Calculated properties

compound, case, theory, remark, net s spin on the atom (in its PAW sphere) [electrons], net p spin on the atom (in its PAW sphere) [electrons], net d spin on the atom (in its PAW sphere) [electrons]
low-density amorphous structure of InGaZnO4 at 5.53 grams per cubic centimetre, "In atom (neighbours O at 2.07, 2.11, 2.15, 2.15 and 2.29 Å; H at 2.01 Å; nearest metal Ga at 3.00 Å; 2.01 Å from the defect) at an O vacancy holding one H (charge 0; as H on metal; the missing O was bonded to 2 In, 1 Ga and 1 Zn; nearest metals Zn at 1.6 Å, In at 2.1 Å, In at 2.7 Å, Ga at 3.2 Å and Zn at 3.5 Å)", DFT-r2SCAN, a learned potential made the glass; this form is never the stable one in HSE06, 0.010, 0.014, 0.010